crystal  symmetry  system  method  remark  result
La2PdZn intermetallic  No. 11  neutral missing La atom (VLa) (next to 3 Pd and 4 Zn), simulation box of 32 atoms  r²SCAN  -  DOS within ~0.4 eV of EF 0.897 states/eV per atom
Nb2CuAl3  P63/mmc  -  HSE03  -  DOS within ~0.4 eV of EF 0.220 states/eV per atom
Ca4Cu3Al intermetallic  No. 25  -  r2SCAN+SOC  -  DOS within ~0.4 eV of EF 0.627 states/eV per atom
Zr4Ir3Co  Pm  -  HSEsol  -  DOS within ~0.4 eV of EF 0.468 states/eV per atom
hafnium titanium vanadium nitride (Hf3Ti2VN6)  No. 156  neutral missing Ti atom (Va_Ti) (site 2 of 2), simulation box of 48 atoms  r²SCAN  doubtful: the cells may differ in a second way, such as a distortion that only some of them made, so their differences needn't come from the stated change  DOS within ~0.4 eV of EF 0.363 states/eV per atom
Ni2Co3Cu3Al8 intermetallic  No. 38  -  GGA-PBEsol  -  DOS within ~0.4 eV of EF 0.448 states/eV per atom; enthalpy of mixing ΔH_mix from the Cmmm end members NiCu3Al4 and NiCo3Al4 -3.075 meV/atom
calcium magnesium niobium oxide (Ca4MgNbO6)  No. 12  -  OFR2  -  DOS within ~0.4 eV of EF 0.403 states/eV per atom
D022 Al3Ta  No. 139  Re-for-Ta substitution (ReTa), sublattice concentration 1/9  r²SCAN  -  DOS within ~0.4 eV of EF 0.223 states/eV per atom
AsBInP  No. 25  neutral P on the As site (PAs), simulation box of 32 atoms  HSE12s  -  DOS within ~0.4 eV of EF 0.019 states/eV per atom
Zr2VMnGe2  P-4m2  Cr substituting for Mn, 1 in 4  r²SCAN  doubtful  DOS within ~0.4 eV of EF 0.470 states/eV per atom; spin polarization near EF -1.41 %; net spin magnetisation per cell 4.586 μ_B; max. atomic spin moment ms 3.489 μ_B
tungsten ruthenium iridium oxide (WRuIr2O8)  No. 35  neutral missing O atom (VO) (site 2 of 4), simulation box of 24 atoms  r²SCAN  -  DOS within ~0.4 eV of EF 0.419 states/eV per atom
TiNb3C2N2  I4/mmm  Hf substituting for Nb (next to 2 C and 4 N), 1 in 12  HSE  -  DOS within ~0.4 eV of EF 0.318 states/eV per atom
B2 ScZn  Pm-3m  neutral Zn-on-Sc antisite, 32-atom cell  DFT-LDA  -  DOS within ~0.4 eV of EF 0.868 states/eV per atom
A15 AuV3  -  Fe-for-Au substitution (Fe_Au), sublattice concentration 1/8  v2-sregTM  -  DOS within ~0.4 eV of EF 1.319 states/eV per atom
magnesium copper phosphide (MgCuP)  No. 194  Ga-for-Mg substitution (GaMg), doped with 12.5% gallium  HSE03  -  DOS within ~0.4 eV of EF 0.148 states/eV per atom
orthorhombic Cu2GeSe3  -  Ru-for-Cu substitution (RuCu), sublattice concentration 1/10  vdW-DF-C09  -  DOS within ~0.4 eV of EF 0.275 states/eV per atom